Computed values

In5AlSb6 (Pmm2), neutral Sb vacancy (V_Sb) (site 2 of 4), cell size N_atoms = 24 by r2SCAN+rVV10 (remark: doubtful) → net magnetic moment of the simulation cell (spin only) 0.444 Bohr magnetons, highest spin moment of any atom 0.056 Bohr magnetons
ZnSiO3 (Imm2), neutral Zn vacancy (V_Zn), cell size N_atoms = 30 by RPBE → net magnetic moment of the simulation cell (spin only) 2 Bohr magnetons, highest spin moment of any atom 0.259 Bohr magnetons
γ-LiAlO2, neutral Al vacancy (V_Al), cell size N_atoms = 32 by DFT-PBEsol → net magnetic moment of the simulation cell (spin only) 3 Bohr magnetons, highest spin moment of any atom 0.516 Bohr magnetons
anatase-type SnO2 (I41/amd), P substituting for O, 1 in 20 by DFT-PBE → net magnetic moment of the simulation cell (spin only) 1 Bohr magnetons, highest spin moment of any atom 0.386 Bohr magnetons
zinc-blende GaAs (F-43m), Fe substituting for Ga, 1 in 16 by DFT-PBE (remark: doubtful: the moment doesn't fit the electron count, so bands are partly filled on this k-mesh) → net magnetic moment of the simulation cell (spin only) 3.889 Bohr magnetons, highest spin moment of any atom 2.951 Bohr magnetons
In2Ga2SSe3 (P3m1), Zn incorporated on the Ga sublattice (Zn_Ga) (site 2 of 2), 1 of 8 replaced by PBE+D3 (remark: doubtful) → net magnetic moment of the simulation cell (spin only) 0.005 Bohr magnetons, highest spin moment of any atom 0.000 Bohr magnetons
In3GaAlSb5 (R3m), Hf incorporated on the In sublattice (Hf_In) (site 2 of 3), 1 of 12 replaced by r2SCAN+rVV10 (remark: doubtful: the moment doesn't fit the electron count, so bands are partly filled on this k-mesh) → net magnetic moment of the simulation cell (spin only) 0.778 Bohr magnetons, highest spin moment of any atom 0.289 Bohr magnetons
BaTiO3 (Pm), neutral O vacancy (V_O) (next to 1 Ti), cell size N_atoms = 30 by DFT-PBE (remark: doubtful) → net magnetic moment of the simulation cell (spin only) 0.163 Bohr magnetons, highest spin moment of any atom 0.063 Bohr magnetons
HfSiN2O (P2_1), In incorporated on the Si sublattice (In_Si), 1 of 6 replaced by DFT-PBE (remark: doubtful: the moment doesn't fit the electron count, so bands are partly filled on this k-mesh) → net magnetic moment of the simulation cell (spin only) 0.817 Bohr magnetons, highest spin moment of any atom 0.114 Bohr magnetons
cubic BaZrO3 (Pm-3m), neutral Zr vacancy (V_Zr), cell size N_atoms = 35 by DFT-PBEsol → net magnetic moment of the simulation cell (spin only) 4 Bohr magnetons, highest spin moment of any atom 0.391 Bohr magnetons
Ni2SiO4 (Fd-3m), Ga substituting for Si, 12.5% Ga by DFT-PBEsol → net magnetic moment of the simulation cell (spin only) 31 Bohr magnetons, highest spin moment of any atom 1.545 Bohr magnetons
Al5BN6 (R3), Ge incorporated on the B sublattice (Ge_B), 1 of 4 replaced by mBJ → net magnetic moment of the simulation cell (spin only) 1 Bohr magnetons, highest spin moment of any atom 0.261 Bohr magnetons
Al2InGaO6 (P-3m1), Cl substituting for O (next to 1 Al and 3 Ga), 16.7% Cl by DFT-r2SCAN (remark: doubtful: the moment doesn't fit the electron count, so bands are partly filled on this k-mesh) → net magnetic moment of the simulation cell (spin only) 0.815 Bohr magnetons, highest spin moment of any atom 0.305 Bohr magnetons
La3YO6 (Pm), F incorporated on the O sublattice (F_O) (site 1 of 6), F doping level: 16.7% by DFT-PBEsol → net magnetic moment of the simulation cell (spin only) 1 Bohr magnetons, highest spin moment of any atom 0.211 Bohr magnetons
GeSiO4 (P2_1/c), Bi incorporated on the Ge sublattice (Bi_Ge), 1 of 8 replaced by r2SCAN+rVV10 → net magnetic moment of the simulation cell (spin only) 1 Bohr magnetons, highest spin moment of any atom 0.144 Bohr magnetons
Pb2HfZrO6 (R3m), neutral antisite Hf on the Pb sublattice (Hf_Pb) (site 1 of 2), cell size N_atoms = 30 by DFT-PBEsol (remark: doubtful: the moment doesn't fit the electron count, so bands are partly filled on this k-mesh) → net magnetic moment of the simulation cell (spin only) 0.756 Bohr magnetons, highest spin moment of any atom 0.143 Bohr magnetons
cubic Li3Bi (Fm-3m), Pb incorporated on the Li sublattice (Pb_Li) (next to 4 Bi and 4 Li), 1 of 24 replaced by PBE+D3(BJ) (remark: doubtful) → net magnetic moment of the simulation cell (spin only) 0.000 Bohr magnetons, highest spin moment of any atom 0.000 Bohr magnetons
ScAlN2 (P3m1), neutral Sc vacancy (V_Sc), cell size N_atoms = 36 by DFT-PBE (remark: doubtful) → net magnetic moment of the simulation cell (spin only) 3.001 Bohr magnetons
Al2TaNbO8 (Pnc2), neutral Al-on-Nb antisite, 48-atom cell by r2SCAN+D3(BJ) → net magnetic moment of the simulation cell (spin only) 2 Bohr magnetons, highest spin moment of any atom 0.583 Bohr magnetons
BiSb3Se3Te3 (Cm), neutral Sb-on-Se antisite (next to 3 Bi and 3 Sb), 30-atom cell by PBE+D3(BJ) (remark: doubtful) → net magnetic moment of the simulation cell (spin only) 0.421 Bohr magnetons, highest spin moment of any atom 0.035 Bohr magnetons
InGa3Se3S (P3m1), neutral antisite S on the Ga sublattice (S_Ga) (next to 1 Ga and 3 Se), cell size N_atoms = 32 by PBE+D3(BJ) → net magnetic moment of the simulation cell (spin only) 1 Bohr magnetons, highest spin moment of any atom 0.261 Bohr magnetons
LaYO3 (P3m1), neutral Y vacancy (V_Y), cell size N_atoms = 30 by DFT-PBEsol → net magnetic moment of the simulation cell (spin only) 3 Bohr magnetons, highest spin moment of any atom 0.358 Bohr magnetons
rutile-type NiF2, Au incorporated on the Ni sublattice (Au_Ni), 1 of 8 replaced by BLYP (remark: not the ground state) → net magnetic moment of the simulation cell (spin only) 13 Bohr magnetons, highest spin moment of any atom 1.708 Bohr magnetons
Na2TaNbO6 (C2), Hg incorporated on the Na sublattice (Hg_Na) (site 2 of 2), Hg doping level: 25% by rev-vdW-DF2 → net magnetic moment of the simulation cell (spin only) 1.002 Bohr magnetons, highest spin moment of any atom 0.364 Bohr magnetons
Zn2TiO4 (P4_322), Au incorporated on the Zn sublattice (Au_Zn) (6-fold site), 1 of 8 replaced by DFT-PBEsol (remark: doubtful: the k-mesh, or the interpolation on it, may be too coarse) → net magnetic moment of the simulation cell (spin only) 0.111 Bohr magnetons, highest spin moment of any atom 0.049 Bohr magnetons
ZrP2O7 (Pa-3), Cl substituting for O (next to 2 P), 1 in 28 by DFT-PBEsol → net magnetic moment of the simulation cell (spin only) 1 Bohr magnetons, highest spin moment of any atom 0.531 Bohr magnetons
ZrCoNiSi2 (I-4m2), Hf incorporated on the Zr sublattice (Hf_Zr), 1 of 5 replaced by DFT-PBEsol (remark: doubtful) → net magnetic moment of the simulation cell (spin only) 3.004 Bohr magnetons
K3ZnH5 (I4/mcm), neutral K vacancy (10-fold site), 36-atom cell by DFT-PBEsol → net magnetic moment of the simulation cell (spin only) 1 Bohr magnetons, highest spin moment of any atom 0.046 Bohr magnetons
GeSi2N4 (Cc), Al incorporated on the Si sublattice (Al_Si) (site 2 of 2), 1 of 8 replaced by LAK → net magnetic moment of the simulation cell (spin only) 1 Bohr magnetons, highest spin moment of any atom 0.101 Bohr magnetons
TaNbO5 (P2/m), H incorporated on the O sublattice (H_O) (site 2 of 6), 1 of 20 replaced by DFT-r2SCAN → net magnetic moment of the simulation cell (spin only) 1 Bohr magnetons, highest spin moment of any atom 0.124 Bohr magnetons
AuBr, Se incorporated on the Br sublattice (Se_Br) in a sheet, 1 of 18 replaced by DFT-PBEsol (remark: doubtful) → net magnetic moment of the simulation cell (spin only) 0.497 Bohr magnetons, highest spin moment of any atom 0.145 Bohr magnetons
W2Mo2SSe7 (P3m1), neutral Mo vacancy (V_Mo) (next to 3 S and 3 Se), cell size N_atoms = 36 by PBE+D3(BJ) (remark: doubtful: the moment doesn't fit the electron count, so bands are partly filled on this k-mesh) → net magnetic moment of the simulation cell (spin only) 0.754 Bohr magnetons, highest spin moment of any atom 0.080 Bohr magnetons